Computed values

Within PET-OMat-S (machine-learned potential), AlAsGaSb [No. 26] is found to have a bulk modulus K of 53 GPa.
ZrCoZn [P-62m] was studied in MACE-MPA-0 (machine-learned potential), where its bulk modulus K equals 129 GPa.
Within PET-MAD-S 1.6 (machine-learned potential), CsKSr2STe2 [Cm] is found to have a bulk modulus K of 21 GPa.
AsBiNa2Rb4 [No. 12] was studied in r²SCAN, where its bulk modulus K equals 14 GPa.
Within PET-OMAD-S (machine-learned potential), C4Nb3Y2 [No. 12] is found to have a bulk modulus K of 159 GPa.
AlMg2Pt [No. 194] was studied in EAM (force field), where its bulk modulus K equals 52 GPa.
CaGe4Mg2SrZn2 [No. 21] was studied in PET-OMAD-S (machine-learned potential), where its bulk modulus K equals 54 GPa.
Within GGA-PBEsol, BiInSn [No. 156] is found to have a bulk modulus K of 51 GPa.
Within MACE-MPA-0 (machine-learned potential), Ge4SeTe3Zn4 [No. 156] is found to have a bulk modulus K of 35 GPa.
Zn7S3Se4 [Imm2] was studied in Stillinger-Weber (force field), where its bulk modulus K equals 76 GPa.
V3Cr [C2/m] was studied in GGA-PBEsol, where its bulk modulus K equals 216 GPa.
Within MACE-MPA-0 (machine-learned potential), AgZnZr4 [No. 123] is found to have a bulk modulus K of 101 GPa.
Ag2Au7 [No. 162] was studied in GGA-PBEsol, where its bulk modulus K equals 163 GPa.
Al2InSb3 [No. 36] was studied in r²SCAN, where its bulk modulus K equals 52 GPa.
Co2PdNi6 [C2/m] was studied in GGA-PBEsol, where its bulk modulus K equals 226 GPa.
SbAsN2O2 [P1] was studied in MACE-MPA-0 (machine-learned potential), where its bulk modulus K equals 17 GPa.
ScZn6Zr2 [No. 191] was studied in GGA-PBEsol, where its bulk modulus K equals 106 GPa.
Within PET-MAD-S 1.6 (machine-learned potential), AuCu2Pd2 [No. 12] is found to have a bulk modulus K of 146 GPa.
Within LDA, ZnAl2SiAs4 [I-42m] is found to have a bulk modulus K of 77 GPa.
As2CaFeNi [No. 119] was studied in GGA-PBEsol (remark: not the ground state), where its bulk modulus K equals 90 GPa.
Within GGA-PBEsol, AsBr6Fr2Na [No. 225] is found to have a bulk modulus K of 18 GPa.
Within GGA-PBEsol, CrF6Mg [No. 149] is found to have a bulk modulus K of 59 GPa.
Within GGA-PBEsol, Br3CsMn [No. 194] (remark: not the ground state) is found to have a bulk modulus K of 15 GPa.
Within PET-MAD-S 1.6 (machine-learned potential), CsH4KPd [No. 119] is found to have a bulk modulus K of 14 GPa.